formula; case; theory; remark; result
free-standing HfO2 slab (parent phase: non-polar orthorhombic Pbcn, orientation: (100), cation layers: 6); 4.9 × 5.7 × 5.2 Å cell setting, -3% equibiaxial strain, adsorbate-free; r2SCAN+rVV10; "not checked against measurements; the film left that phase as it relaxed, and what it became depends on the search"; "layer-averaged bond length for cation layer 1 (layer 1 outermost, both faces averaged) 2.075 Å; layer-averaged bond length for cation layer 2 (layer 1 outermost, both faces averaged) 2.122 Å; layer-averaged bond length for cation layer 3 (layer 1 outermost, both faces averaged) 2.128 Å"
m-Hf0.5Zr0.5O2 (100) slab in vacuum (P21/c, 4 cation layers); interleaved Hf and Zr atomic planes, adsorbate-free; r2SCAN+rVV10; not checked against measurements; "layer-averaged bond length for cation layer 1 (layer 1 outermost, both faces averaged) 2.078 Å; layer-averaged bond length for cation layer 2 (layer 1 outermost, both faces averaged) 2.130 Å"
slab model of the tetragonal ZrO2 (001) surface (P42/nmc, free-standing, 4 cation layers); hkl in the 3.6 × 3.6 × 5.2 Å cell setting, 2 H2O/26 Å² adsorbed on each face; r2SCAN+rVV10; "not checked against measurements; the film left that phase as it relaxed, and what it became depends on the search"; "layer-averaged bond length for cation layer 1 (layer 1 outermost, both faces averaged) 2.197 Å; layer-averaged bond length for cation layer 2 (layer 1 outermost, both faces averaged) 2.146 Å"